Calculated properties

Q: What does HSE give for near-interface oxygen vacancy in a-SiO2/a-InGaZnO4, structural model 2 (layer: amorphous InGaZnO4, distance from interface 2: 6.4 Å, bonded atoms: 2 Ga + 1 In + 1 Zn) (remark: one site in one model; one charge is only metastable; the glass itself may hold the carrier; includes a wider rearrangement of the stack; not converged with the cell's size; a lower structure may be missing; this method missed its lab check)?
A: The +2/0 trap level above the valence band edge of amorphous InGaZnO4 is 3.30 eV, the E_CBM(a-InGaZnO4) − ε(+2/0) is -0.68 eV, the +2/0 trap level above the valence band edge of amorphous SiO2 is 4.06 eV and the E_CBM(a-SiO2) − ε(+2/0) is 3.41 eV.